- CoC4N2H8O4 in C2/m, monoclinic: r2SCAN+D3(BJ) net moment 0.16 μB/atom
- UHg2 in P6/mmm, (11-20) surface, 7.6 Å film: DFT (LDA) net moment 1.04 μB/atom
- Fe1 Nb1 Se2 in P21/c, monoclinic: r2SCAN+D3(BJ) net moment 0.50 μB/atom
- MnBiS2Br in C2/m: HISS (remark: not the ground state) net moment 1.00 μB/atom
- AgSnMnTe3 in P21/m, (010) surface, 8.1 Å film: hybrid DFT (HSE06) net moment 0.67 μB/atom
- Pu1 Ru2 Si2(100) surface in I4/mmm, tetragonal, 4.1 Å thick film: hybrid DFT (HSE06) net moment 0.90 μB/atom
- Mn2 Ni4 Zn3(001) surface in C2/m, monoclinic, 7.4 Å thick film: DFT (r2SCAN) net moment 0.94 μB/atom
- Gd1 Ir2 Si2(100) surface in I4/mmm, tetragonal, 8.1 Å thick film: DFT-PBEsol (remark: not the ground state) net moment 1.41 μB/atom